Calculated properties

alpha-Si3N4 in P31c, Ge substituting for Si (site 2 of 2), 1 in 12
functional: PBE
lattice constant a: 7.854 Å
lattice constant c: 5.685 Å
mean distance from the doped site to its 4 nearest neighbours: 1.836 Å
change in volume per atom: 1.569 %

tetragonal Ni3 Pt1 Si8 in P4/mmm, Cu dopant on a Ni site (site 1 of 2), site fraction 1/6
functional: PBE
lattice constant a: 3.956 Å
lattice constant c: 11.04 Å
mean distance from the doped site to its 8 nearest neighbours: 2.428 Å
change in volume per atom: 1.669 %